We ran r2SCAN meta-GGA on Ba$_6$SrPt (space group C2/m) and found that its density is 3.86 g cm⁻³.

We ran r2SCAN meta-GGA on Sc$_4$MgAl$_3$ (space group P4/mmm) and found that its L* is 81, its a* coordinate in CIELAB color space is -1, its CIELAB yellow-blue coordinate b* is 4 and its chroma C* is 4.

We ran r2SCAN meta-GGA on PrPdHg (space group P-62m) (remark: metallic, and in good metals electrons carry most of the heat) and found that its Pugh's ductility index (B/G) is 3.19, its speed of longitudinal sound waves is 3.40 km/s, its S-wave velocity V$_S$ is 1.60 km/s, its average elastic wave velocity v$_m$ is 1.80 km/s, its Debye temperature is 188 K and its minimum phonon thermal conductivity is 0.45 W m⁻¹ K⁻¹.

When ZrCu$_2$Al$_5$ (space group I4/mmm) is calculated with r2SCAN meta-GGA, the spectral position of the reflectivity minimum is 460 nm and the R at the reflectance dip is 54 %.

When Sc$_2$NiPtC (space group P4/mmm) is calculated with r2SCAN meta-GGA, the reflectance at a wavelength of 450 nm is 42 %, the reflectance at a wavelength of 550 nm is 53 %, the reflectance at a wavelength of 633 nm is 49 % and the reflectance at a wavelength of 650 nm is 49 %.

When Sr2P3 (space group Pnna) is calculated with r2SCAN meta-GGA, the reflectance at a wavelength of 450 nm is 28 %, the reflectance at a wavelength of 550 nm is 28 %, the reflectance at a wavelength of 633 nm is 30 % and the reflectance at a wavelength of 650 nm is 30 %.

We ran r²SCAN+rVV10 on SrGaBi$_2$ (space group P4/nmm) and found that its ħω_p (intraband, unscreened) is 5.46 eV, its lowest principal unscreened plasma frequency is 0.56 eV, its position of the lowest plasmon resonance is 11.98 eV, its solar energy absorption of an opaque layer is 42 %, its light transmittance τ$_v$ of a 10 nm layer is 19 % and its width of the hyperbolic region is 0.72 eV.

When Ruddlesden-Popper Ba$_2$RuO$_4$ is calculated with r2SCAN meta-GGA, the average Bader volume of Ba is 22.6 Å3, the average Bader volume of Ru is 10.5 Å3 and the average Bader volume of O is 12.8 Å3.

When Ga$_2$Se$_3$ (space group C2/m) is calculated with r²SCAN+SOC, the magnitude of the valence-band spin splitting is 0.00 meV, the valence-band spin-splitting coefficient α is 0.00 eV Å, the spin splitting Δ$_{CB}$ is 0.00 meV and the CB spin-splitting coefficient α is 0.00 eV Å.

When Ir$_5$In$_2$B$_4$ (space group Cm) is calculated with r2SCAN meta-GGA, the minimum Ir–B interatomic distance is 2.07 angstrom and the minimum Ir–In interatomic distance is 2.75 angstrom.

We ran r2SCAN meta-GGA on Pu$_2$ClF$_4$ (space group R-3m) and found that its electronic density of states N(E$_F$) with SO coupling is 1.26 per eV per atom.

We ran r2SCAN meta-GGA on V$_3$Mn (space group Cmcm) and found that its average V Bader charge is 0.22 e and its average Mn Bader charge is -0.65 e.

We ran r2SCAN meta-GGA on LaCo$_2$Zn$_2$ (space group C2/m) and found that its plasma energy is 2.87 eV, its √⟨v_F²⟩ is 3.36 ×10⁵ m/s, its bulk resistivity × electron mean free path is 21.5 ×10⁻¹⁶ Ω m², its lowest free-carrier plasma energy is 2.29 eV, its highest plasma frequency ω$_p$ in any direction is 3.28 eV and its product of bulk resistivity and mean free path (ρ$_{0λ}$) along the optimal axis is 17.2 ×10⁻¹⁶ Ω m².

We ran r²SCAN shifted to the HSE06 gap on BaZn$_2$P$_2$ (space group P-3m1) and found that its n$_∞$ is 3.12, its electronic contribution to the dielectric constant is 9.76, its real part of the complex refractive index at 589 nm is 3.92, its Δn(λ → ∞) is 0.062, its birefringence (λ = 589 nm) is 0.487 and its direct absorption onset at α = 1 μm⁻¹ is 1.98 eV.

When La$_8$RuSn$_2$ (space group C2/m) is calculated with r2SCAN meta-GGA, the volume is 31.4 Å³ per atom.

We ran r2SCAN meta-GGA on Mn2FePd5 (space group I4/mmm) and found that its L* is 82, its a* coordinate in CIELAB color space is -1, its CIELAB yellow-blue coordinate b* is 1 and its chroma C* is 1.